Task: estimate the DFT-HSE06 result for B on Ga's site next to a vacancy of Ga in wurtzite GaN (space group P63mc) (charge -2, spin 1/2, about C1 symmetry, nucleus: Ga with 4 N at 1.93 to 1.99 Å, 1.99 Å from the atom with the most spin).
Answer: ⁶⁹Ga nuclear quadrupole coupling eQV_zz/h 17.5 MHz, electric field gradient asymmetry parameter 0.08, spin-up minus spin-down electron count in the atom's Voronoi cell -0.007 electrons, net s-electron spin within the atom's projector augmented-wave sphere -0.006 electrons, integrated p spin density inside the atomic PAW sphere -0.012 electrons and atomic d spin population ρd (PAW sphere) 0.007 electrons

Task: estimate the PBEsol on HSE06 geometries result for Zn on Ga's site in beta-Ga2O3 (space group C2/m) (charge +1, spin 1, on the Ga site with 4 O at a mean 1.84 Å, about Cs symmetry, nucleus: Ga with 4 O at 1.81 to 1.91 Å, 1.91 Å from the atom with the most spin, mean of 2 alike).
Answer: ⁶⁹Ga nuclear quadrupole coupling eQV_zz/h 25.1 MHz and spin-up minus spin-down electron count in the atom's Voronoi cell -0.004 electrons

Q: What does DFT-HSE06 give for Li at the Zn position (LiZn) in IGZO (InGaZnO4) (space group No. 10) (Ga and Zn ordered in rows, charge +1, spin 1, about C1 symmetry, nucleus: Ga with 4 O at 1.84 to 1.87 Å, 2.66 Å from the atom with the most spin)?
A: The ⁶⁹Ga nuclear quadrupole coupling eQV_zz/h is 8.27 MHz, the electric field gradient asymmetry parameter is 0.33, the spin-up minus spin-down electron count in the atom's Voronoi cell is -0.004 electrons, the net s-electron spin within the atom's projector augmented-wave sphere is -0.002 electrons, the integrated p spin density inside the atomic PAW sphere is -0.004 electrons and the atomic d spin population ρd (PAW sphere) is 0.001 electrons.